low-density amorphous InGaZnO4 (5.24 g/cm³), H atom (neighbours Ga at 1.55 Å (which has 3 O); nearest O at 2.72 and 2.72 Å) at an O vacancy holding one H (charge -1; as H on metal; the missing O was bonded to 2 Ga and 1 Zn; nearest metals Ga at 2.0 Å, Ga at 2.2 Å, In at 2.6 Å, Zn at 2.6 Å and Ga at 3.3 Å)
functional: LAK on r²SCAN geometries
remark: such values missed their lab check, which had only other elements; a learned potential made the glass; it may ionize in a larger cell; metals trap two of the electrons, and in HSE06 such forms are almost never as stable as charge +1
quadrupole coupling C_Q of ²H: 0.084 MHz
field-gradient asymmetry η: 0.04